We ran DFT (PBEsol) on Al1 Ga1 In4 P4 Sb2 (space group No. 1) (remark: doubtful: the gap is so narrow that the bands may be crossed or inverted) and found that its calculated smallest direct gap is 0.137 eV.
We ran HSE06 hybrid DFT on Al3 As2 N1 (space group No. 119) (+1.5% [110] uniaxial strain) and found that its calculated smallest direct gap is 1.044 eV.
We ran TASK on Pb2BiNbO6 (space group R3) and found that its calculated smallest direct gap is 3.271 eV.
When As3 Ga6 N2 P1 (space group No. 156) is calculated with SOGGA11-X, the calculated smallest direct gap is 1.018 eV.
When Hg4 Se4 Sn1 Te2 Zn1 (space group No. 8) (at 4 GPa) is calculated with HSE06 hybrid DFT, the calculated smallest direct gap is 1.306 eV.
When Pb5 S1 Te4 (space group No. 12) is calculated with HSE12, the calculated smallest direct gap is 1.244 eV.
When As2 S2 Se1 (space group No. 166) is calculated with r2SCAN+rVV10+SOC, the calculated smallest direct gap is 0.947 eV.
We ran DFT (PBEsol) on Br6 Mg1 Sn1 (space group No. 148) and found that its calculated smallest direct gap is 1.158 eV.